{"formula": "ScPd4Ga3", "sg": "R3", "xc": "revTPSS", "D_calc [g/cm³]": 9.32, "DOS at the Fermi level [per eV per atom]": 0.22}
{"formula": "InTaO2", "sg": "Pmm2", "xc": "r2SCAN meta-GGA", "D_calc [g/cm³]": 7.95, "decomposition energy ΔEd (compound minus competing phases) [meV per atom]": 64, "cohesive energy of the solid [eV per atom]": 6.11, "DOS at the Fermi level [per eV per atom]": 0.16}